Simulation summary

When the (010) surface plane of orthorhombic platinum boride (Pt2B) (Fddd) (6.4 Å film) is calculated with DFT (PBEsol), the calculated band gap is 0.00 eV.

When the (11-20) surface plane of rhombohedral CdIn4P4Se (R3m) (4.2 Å film) is calculated with HSE12, the calculated band gap is 2.75 eV.